1. AgGaTe2 [#122]: PBEsol (remark: without LO-TO splitting) highest phonon wavenumber at q = 0 (without LO–TO splitting) 200 cm-1
2. ordered AlSe0.5S0.5 [#187], keeping the Ga2SeS lattice: PBE+D3 polycrystalline shear modulus in the Voigt-Reuss-Hill approximation 20.90 GPa, polycrystalline Young's modulus (Hill) 52.38 GPa, elastic constant C11 95.13 GPa, elastic constant C12 23.81 GPa, elastic constant C13 13.53 GPa
3. ordered In0.75Ga0.25Se [#156], under biaxial strain of -0.5% in the (0001) plane: rev-vdW-DF2 calculated smallest valence-to-conduction band gap at the same k-point 0.284 eV
4. ordered CdS0.25Se0.5Te0.25 [#156], under biaxial strain of -1.5% in the (0001) plane: r2SCAN unit cell dimension a 4.305 Å, cell length c 14.46 Å, calculated density 5.488 g/cm^3, mean nearest-neighbour distance 2.629 Å, minimum distance from Se to its nearest neighbors 2.648 Å, maximum first-shell bond length around selenium 2.660 Å